Simulation summary

The point defect C_Ge in ordered Si0.5Ge0.25Sn0.25 [Ama2] (1 in 8) was studied in MS-B86bl (remark: doubtful: it includes the strain energy of another functional's geometry), where its ΔE_sub equals 1.95 eV.
Si substituting for Ga in In2Ga2AlSb5 [I-4m2] (1 in 6) was studied in PET-OMAD-S+D3(BJ) (machine-learned potential), where its ΔE_sub equals 0.74 eV.
The point defect S_Se[0] (site 2 of 4) in Ge6SSe4Te [P3m1] (36-atom cell) was studied in DFT-LDA, where its theoretical maximum bandgap in the neighbourhood of the Fermi energy equals 0.319 eV and its theoretical gap between the highest occupied and lowest unoccupied levels equals 0.319 eV.
Within MS-B86bl, the (1 0 0) face of ordered Ga0.4Al0.6As0.6Sb0.4 [Imm2] (6.2 Å film) is found to have an ionization energy of 4.81 eV.
Within r2SCAN meta-GGA, a free-standing 2D crystal of Br2NbO [P-1] (1 layer) is found to have an E_vac − E_CBM of 4.85 eV.
Within r2SCAN meta-GGA, a neutral Ga-on-Mg antisite in Mg4LaGa3 [P4/mmm] (32-atom cell) is found to have an average outward movement of the atoms coordinating the defect site of -0.050 Å and a maximum host-atom displacement Δr_max of 0.096 Å.
Within DFT (PBEsol), the (001) surface of Ca2ScO3 [Immm] (19.7 Å film) is found to have an electron work function of 3.27 eV.
The point defect V_As[0] (site 2 of 2) in ordered Ta0.25Nb0.75As0.5P0.5 [C2] (32-atom cell) was studied in r2SCAN meta-GGA, where its density of electronic states g(E) within roughly 0.4 eV on either side of the Fermi level equals 0.347 states/eV per atom.
Within r2SCAN meta-GGA, the point defect Pt_Cd in CdIn2O4 [I41/amd] (1 in 4) (remark: doubtful: the run may have ended in a false, metastable or unconverged electronic or spin state) is found to have a theoretical maximum bandgap in the neighbourhood of the Fermi energy of 0.328 eV and a theoretical gap between the highest occupied and lowest unoccupied levels of 0.000 eV.
Within vdW-DF3-opt1, a neutral O vacancy in Mg2Sc6CO [Fm-3m] (40-atom cell) is found to have a density of electronic states g(E) within roughly 0.4 eV on either side of the Fermi level of 0.993 states/eV per atom.
The (0 1 0) face of Mo2Nb3W [Cm] (6.4 Å film) was studied in DFT (PBEsol), where its density of electronic states g(E) within roughly 0.2 eV on either side of the Fermi level equals 1.126 states/eV per atom.
The (1 0 0) face of CoCuLuP2 [I-4m2] (3.8 Å film) was studied in MACE-MPA-0 (machine-learned potential), where its specific surface energy equals 1.29 J/m^2.